r²SCAN+rVV10 run on (0001)-oriented wurtzite Al0.67Sc0.33N between short-circuited titanium-terminated TiN(111) electrodes, 8 cation planes thick, ordered alloy with zigzag chains of the rarer cation, rock-salt TiN strained to fit the film, abrupt single-domain model, polarized from bottom to top, with one added N atom in the layer of cation plane 2 from the bottom, one per 55 Å², neutral cell (remark: not checked against measurements; the electrode is strained by up to 5.6%) finished: relaxed nearest-neighbor N–Sc distance for the added N = 2.10 angstrom, distance from the added N to the nearest N (after relaxation) = 1.48 Å, relaxed nearest-neighbor N–Al distance for the added N = 1.85 angstrom